DFT results

Within HSE06 hybrid DFT, Cd on Hf's site in monoclinic HfO2 (P21/c) (net spin 0 μB at charge 0 and 1 μB at charge -1) (remark: a lower electronic state was found; one charge is never the lowest (negative U); one vibration describes it poorly; from an extrapolated curve; such values missed their lab check) is found to have a mean number of phonons emitted (Huang–Rhys factor) on relaxing in charge state -1 from the charge 0 geometry of 150.
Within B2GP-PLYP-D3(BJ)//ωB97X-D3(BJ), the gas-phase dissociative electron attachment e⁻ + MoCpCl(CO)2 → MoCl(CO)2⁻ + Cp (remark: not checked against measurements; a ground state's spin is unsure) is found to have a thermodynamic threshold (T = 0 K) of 1.75 eV.